amorphous In-Ga mixed oxide with a molar In-to-Ga ratio of 1:1, In atom (bonded to 5 O; 2.97 Å from the defect) at interstitial H (charge -1; as a hydroxyl; nearest metals In at 2.7 Å, In at 2.7 Å, Ga at 2.9 Å, In at 3.0 Å and In at 3.0 Å) by HSE06 on r2SCAN geometries (remark: such values missed their lab check, which had only other elements; a learned potential made the glass; metals trap two of the electrons, and in HSE06 such forms are almost never as stable as charge +1) => ¹¹⁵In quadrupolar coupling constant C_Q 302 MHz
Si(nPr)Cl3 adsorbed on Mo(110), with half a layer of O in threefold hollows (2×1), coverage 0.89 × 10¹⁴ cm⁻², molecular state by r2SCAN+rVV10 (remark: at best metastable, as a reacted form is lower in r2SCAN+rVV10) => shortest bond length between an Cl atom of the adsorbate and an Mo atom of the surface 3.14 Å, largest Δd(Si-Cl) on adsorption 0.032 Å
amorphous Ga-Zn oxide (Ga:Zn = 1:2), O atom (of a hydroxyl; neighbours Ga at 1.92 Å (which has 4 O), Zn at 1.98 Å (4 O); H at 0.969 Å; 0.97 Å from the defect) at interstitial H (charge -1; as a hydroxyl; nearest metals Ga at 2.3 Å, Zn at 2.4 Å, Ga at 2.7 Å, Ga at 2.8 Å and Zn at 2.9 Å) by HSE06 ΔSCF on r2SCAN geometries (remark: a learned potential made the glass; metals trap two of the electrons, and in HSE06 such forms are almost never as stable as charge +1; without the cell's charged background, about 0.2 eV higher per unit of positive charge) => O 1s chemical shift in binding energy, referenced to the average of all O sites in the defect-free film 1.59 eV
β-Ga2O3 (C2/m), Na on Ga's site, in its lowest form at each charge by HSE (remark: not checked against measurements) => (2-/-) level relative to the valence band maximum 1.42 eV, pressure coefficient of the (-1/-2) transition level relative to the valence band maximum 1 meV/GPa, pressure coefficient of the (-1/-2) transition level relative to the conduction band, as depth below the CBM 46 meV/GPa
a Si vacancy near the interface of SiO2 on Si(001) under 1.5% biaxial tension, 7.6 Å into the Si from interface 1, at a site bonded to 4 Si by TASK (remark: one site in one model; one charge is only metastable; the same calculation in HSE06 missed its lab check) => E(+2/+1) − EV, with EV of Si -0.61 eV, E(+1/0) − EV, with EV of Si -0.11 eV
one Sb atom on free-standing monolayer 1H-WS2 with two S vacancies, one in each face and as close as they can be by RPBE on r2SCAN+rVV10 geometries (remark: the same calculation in r2SCAN+rVV10 missed its lab check; a lower state that displaces an atom of the sheet isn't counted) => binding energy at the most stable site, relative to the free atom (positive = bound) 1.80 eV, lowest-energy-site energy with respect to an adatom on the pristine monolayer -1.89 eV
a-SiO2 surface at a coverage of 4.1 OH/nm², band of the Si-H stretch of SiH bonded to Cl and two O (one mode per cell) at the reacting site after the step O-SiHCl2* + H2O → O-SiHCl(OH)* + HCl (earlier: SiHCl3 binds at O-H and loses Cl as HCl), A_cell = 1.5 nm² by GGA-PBEsol (remark: not checked against measurements; one small patch, and a learned potential made the glass; the product may have lower forms; rough, from few k-points) => IIR per cell (in-plane, x + y) 32 km/mol
amorphous Al2O3 with 7.2×10¹⁴ OH/cm², reaction [C2H5O]* + Mo(cht)(CO)3 → [C2H5O]Mo(cht)(CO)2* + CO (Mo(cht)(CO)3 = tricarbonyl(cycloheptatriene)molybdenum) at a full inhibitor layer of ethanol (bound by EtOH + OH* → C2H5O* + H2O; 5.4 per nm²), less one molecule per cell,, slab cell with a surface area of 1.11 nm² by optB88-vdW//r2SCAN+rVV10 (remark: not checked against measurements; one patch of a glass that a learned potential made; the slab has a lower form) => final-state energy with products adsorbed, relative to reactants at infinite separation 0.13 eV, reaction energy including product desorption, relative to the separated reactants 0.16 eV
gas-phase DI channel e⁻ + TaF3Cl2 → 2e⁻ + TaF2Cl2⁺ + F by B2GP-PLYP-D3(BJ)//ωB97X-D3(BJ) (remark: not checked against measurements) => thermochemical threshold at 0 K 13.05 eV
gaseous VOF, name: fluorooxovanadium by binary-encounter-Bethe (BEB) theory on Hartree-Fock orbitals with an ωB97M-V threshold (remark: not checked against measurements; Hartree-Fock's electronic state may differ from DFT's) => total electron-impact ionization cross section at 10 eV 0.0423 Å², total electron-impact ionization cross section at 12 eV 0.235 Å², total electron-impact ionization cross section at 15 eV 0.674 Å², total electron-impact ionization cross section at 20 eV 1.79 Å², total electron-impact ionization cross section at 30 eV 3.51 Å², total electron-impact ionization cross section at 50 eV 5.15 Å²
amorphous InGaZnO4 (a-InGaZnO4), O atom (bonded to 2 In and 1 Ga; 2.80 Å from the defect) at an O vacancy (charge 0; the missing O was bonded to 2 In and 1 Ga; nearest metals In at 1.9 Å, In at 1.9 Å, Ga at 3.0 Å, In at 3.1 Å and Ga at 3.5 Å) by LAK on r2SCAN geometries (remark: such values missed their lab check; a learned potential made the glass) => ¹⁷O quadrupole coupling constant (C_Q) 4.43 MHz
4H-SiC (P6_3mc), Au-on-C substitution, 4H, hex. C site, net charge +3, 1E+20 defects/cc, excl. free-carrier scattering, orientation avg. by PBEsol (partly with r2SCAN force constants) + T-matrix and Boltzmann transport (remark: the same calculation in r2SCAN missed its lab check on dopants that give free carriers; the defect's scattering is probably a little low; from a small supercell, whose images affect the defect strongly) => phonon thermal conductivity kph at room temperature for a Casimir length of 20 nm 23.8 W/(m·K), phonon thermal conductivity kph at room temperature for a Casimir length of 100 nm 50.5 W/(m·K), phonon thermal conductivity kph at room temperature for a Casimir length of 1000 nm 84.4 W/(m·K)
amorphous HfO2 with 6.7×10¹⁴ OH/cm², reaction Hf(NMe2)4 → HfC8H24N4(H)* (in which the surface's O-H bond parts, with what it took from the surface in brackets; Hf(NMe2)4 = tetrakis(dimethylamido)hafnium) at a full inhibitor layer of CF3COOH (bound by CF3COOH + OH* → C2O2F3* + H2O; 4.2 per nm²), less one molecule per cell,, slab cell with a surface area of 1.19 nm² by ωB97M-V//r2SCAN+rVV10 (remark: not checked against measurements; one patch of a glass that a learned potential made) => final-state energy with products adsorbed, relative to reactants at infinite separation -1.35 eV
Sc-doped wurtzite AlN with Sc on 27.1% of cation sites, unstressed, disorder represented by a single Al35Sc13N48 quasirandom cell by GGA-PBEsol => c-axis longitudinal acoustic velocity with piezoelectric stiffening 8.90 km s⁻¹
bare Cu(111), one impact of a neutral 35 eV Ar atom, incident along the normal, aimed at a point 0.1 Å from the highest Cu atom, on a line that passes 0.10 Å from Cu at the top and 1.36 Å from Cu 2.1 Å below the top, slab at 0 K, depths below the host's highest atom, negative above it by r2SCAN molecular dynamics (remark: one trajectory, not a mean) => projectile nearest-neighbour distance after 1 fs 3.97 Å, projectile nearest-neighbour distance after 6 fs 3.32 Å, projectile nearest-neighbour distance after 11 fs 2.67 Å, projectile nearest-neighbour distance after 16 fs 2.03 Å, projectile nearest-neighbour distance after 21.4 fs 1.42 Å, projectile nearest-neighbour distance after 23.9 fs 1.31 Å
N in place of one Si atom 3.0 Å below the Si-terminated NiSi2(111) surface, N relaxes off the site by r2SCAN+rVV10 on rescaled rev-vdW-DF2 geometries (remark: the same calculation in rev-vdW-DF2 missed its lab check on pure metals) => ΔE_sub (N from NH3(g) − 3/2 H2(g), Si to Si(s)) 3.33 eV, segregation energy E_seg with respect to the same type of site at a depth of 4.6 Å (negative if this site is favoured) 0.00 eV
diamond cubic Si (Fd-3m), interstitial Y, charge 0, spin 3/2, about Td symmetry, nucleus: Si with 4 Si at 2.35 Å, 9.73 Å from the atom with the most spin, mean of 12 alike by DD-PBE0 on HSE06 geometries (remark: the ground state is unsure; probably depends on the cell's size) => local spin population from Voronoi analysis 0.004 electrons
Mo substituting for Si at the coincidence interface of tetragonal MoSi2(110) with β-Si3N4(0001), one antisite in an interface area of 0.53 nm², surface-cell ratio 3:1, relative rotation 29.9°, mismatch accommodated in Si3N4 (3.1%, 2.8%) by RPBE (remark: the same calculation in r2SCAN missed its lab check; an idealized interface, with no sites tried inside the Si3N4; the fracture surfaces are metastable) => per-antisite change in the ideal work of separation (Rice–Wang), MoSi2 fracture surface, negative if embrittling 0.61 eV
clean Ru(0001) surface, reaction Ru(dmpd)2 → C14H21Ru* + H* (by C-H scission; Ru(dmpd)2 = bis(2,4-dimethylpentadienyl)ruthenium) at a full inhibitor layer of aniline (bound by aniline → C6H6N* + ½ H2; 1.9 per nm²), slab cell with a surface area of 1.57 nm² by optB88-vdW//r2SCAN+rVV10 (remark: not checked against measurements) => energy of the transition state with respect to the separated reactants 0.16 eV, energy barrier with respect to the adsorbed state 1.34 eV, ΔE‡ shift of the TS level by the inhibitor (inhibited − uninhibited, best site on each) 2.77 eV, final-state energy with products adsorbed, relative to reactants at infinite separation -0.66 eV
non-crystalline In–Ga–Zn oxide with [In]:[Ga]:[Zn] = 4:2:3, Zn atom (bonded to 5 O; 2.55 Å from the defect) at interstitial H (charge -1; as a hydroxyl; nearest metals Zn at 2.3 Å, Zn at 2.5 Å, Zn at 2.7 Å, In at 2.7 Å and In at 2.8 Å) by LAK on r2SCAN geometries (remark: such values missed their lab check; a learned potential made the glass; it may ionize in a larger cell; metals trap two of the electrons, and in HSE06 such forms are almost never as stable as charge +1) => zinc-67 quadrupolar coupling C_Q 39.4 MHz
bare anatase TiO2(101), ordered monolayer of the phosphonic acid C12H11O3P (R-PO(OH)2 → RPO3H* + H*, R = biphenyl-4-yl, H* on a surface anion), 3.45 molecules per nm², 2 per cell by optB88-vdW on rev-vdW-DF2 geometries (remark: this kind of calculation missed its lab check; such changes were mostly too negative) => work function shift relative to the uncoated surface, from the vacuum potential step in the absence of band bending -1.62 eV
fragmentation of surface-bound Al(CH3CH(CH2)CH3)3Cl into Al(CH3CH(CH2)CH3)2Cl and CH3CH(CH2)CH3 adsorbates on the (110) face of NiAl with a mixed aluminum–nickel top layer by r2SCAN+rVV10//rev-vdW-DF2 (remark: the same calculation in rev-vdW-DF2 missed its lab check; only an estimate, as no saddle converged) => forward barrier Ea,fwd, referenced to the adsorbed reactant 0.35 eV
the gas-phase ion-pair formation e⁻ + GaH2F → GaHF⁺ + H⁻ + e⁻ by CCSD(T)//ωB97X-D3(BJ) (remark: not checked against measurements) => thermochemical threshold at 0 K 10.58 eV
the reaction Sc(Me-amd)Cp2(g) + 4 [Al(CH3)2Cl]2(g) → Al3Sc(s) + AlCp(g) + 4 Al(CH3)Cl2(g) + 17/5 CpH(g) + CH3NCCH2(g) + HCN(g) + 59/5 H2(g), Me-amd: N,N'-dimethylacetamidinate by optB88-vdW//rev-vdW-DF2 (remark: this method missed its lab check, putting depositions too far uphill) => electronic energy of reaction 19.68 eV, Gibbs free energy change at 200 °C for gaseous reactants and products each at 1 bar 7.15 eV, Gibbs free energy change at 300 °C for gaseous reactants and products each at 1 bar 5.04 eV, Gibbs free energy change at 400 °C for gaseous reactants and products each at 1 bar 2.94 eV